Simulation summary

| crystal | case | theory | remark | ΔE_rxn for the ligand-uptake step [eV] |
|---|---|---|---|---|
| GaF₃(01-12) with one added GaF₃ unit | reaction Ga* + F* + CH4(g) → Ga(CH3)* + HF(g) at the added Ga atom (originally bonded to 6 F), surface unit cell of 2.01 nm² | HSE06-D3(BJ)//r2SCAN+rVV10 | not checked against measurements | 0.40 |
| fluorinated m-ZrO₂(-111) with 18.0 F/nm² | reaction Zr(OCH3)3* + F* + CH3OH(g) → Zr(OCH3)4* + HF(g) at a top Zr atom (originally bonded to already come out onto the surface, 6.4 Å from its site, and has 6 F), surface: rebuilt, cell area: 1.33 nm² | r2SCAN+rVV10 | not checked against measurements; includes a rearrangement of the surface; the surface has many rebuilt forms, and lower ones may exist; the surface is metastable, as it has a lower form | 0.35 |
| bare wurtzite ZnO(10-10) | reaction ZnCl2(PMe3)* + PMe3(g) → ZnCl2(PMe3)2* at a top Zn atom (originally bonded to 3 O), 1.34 nm² cell | ωB97M-V//r2SCAN+rVV10 | not checked against measurements; a state may be metastable | -1.27 |
| clean amorphous Al₂O₃ surface | reaction AlCl3(py)* + pyridine(g) → AlCl3(py)2* (py = pyridine) at a top Al atom (originally bonded to 3 O), surface unit cell of 1.11 nm² | ωB97M-V//r2SCAN+rVV10 | not checked against measurements; a state may be metastable; crowded by its periodic images; one patch of a glass that a learned potential made | -0.75 |
| α-AlF3(11-20) | reaction Al* + F* + SiCl4(g) → AlCl* + SiFCl3(g) at a top Al atom (originally bonded to 5 F), 1.39 nm² cell | HSE06-D3(BJ)//r2SCAN+rVV10 | not checked against measurements | -0.25 |
| fluorinated m-HfO₂(-111) with 18.3 F/nm² | reaction Hf* + F* + Si(CH3)3(OCH3)(g) → Hf(OCH3)* + SiF(CH3)3(g) at a top Hf atom (originally bonded to already come out onto the surface, 6.3 Å from its site, and has 6 F), surface: rebuilt, cell area: 1.31 nm² | r2SCAN+rVV10 | not checked against measurements; includes a rearrangement of the surface; the surface has many rebuilt forms, and lower ones may exist; the surface is metastable, as it has a lower form | -0.54 |
| clean bixbyite In₂O₃(111) | reaction InCl3(PMe3)* + PMe3(g) → InCl3(PMe3)2* at a top In atom (originally bonded to 5 O), surface unit cell of 1.78 nm² | ωB97M-V//r2SCAN+rVV10 | not checked against measurements; a state may be metastable | -1.11 |
| ZrF₄ in the amorphous phase | reaction Zr(hfac)* + F* + Hhfac(g) → Zr(hfac)2* + HF(g) at a top Zr atom (originally bonded to 6 F), surface unit cell of 1.39 nm² | r2SCAN+rVV10 | not checked against measurements; crowded by its periodic images; one site of one small amorphous model | -0.59 |
| anatase TiO₂(101) without adsorbates | reaction Ti* + H(Me2amd)(g) → Ti(Me2amd)* + H* (on O) (Me2amd = N,N'-dimethylacetamidinate) at a top Ti atom (originally bonded to 5 O), surface unit cell of 1.55 nm² | ωB97M-V//r2SCAN+rVV10 | not checked against measurements; a state may be metastable | -1.10 |
| β-ZrF₄(100) surface | reaction Zr(acac)3* + F* + Hacac(g) → Zr(acac)4* + HF(g) at a top Zr atom (originally bonded to 6 F), surface unit cell of 1.54 nm² | RPBE//r2SCAN+rVV10 | not checked against measurements; a state may be metastable; crowded by its periodic images | 1.35 |
| YF₃ (010) | reaction Y(C2H5)* + F* + C2H6(g) → Y(C2H5)2* + HF(g) at a top Y atom (originally bonded to 8 F), surface unit cell of 1.66 nm² | RPBE//r2SCAN+rVV10 | not checked against measurements | 3.38 |
| bare β-Ga2O3(010) | reaction Ga* + CF3COOH(g) → Ga(CF3COO)* + H* (on O) at a top Ga atom (originally bonded to 3 O), 1.37 nm² cell | HSE06-D3(BJ)//r2SCAN+rVV10 | not checked against measurements; the surface is metastable, as it has a lower form | -3.41 |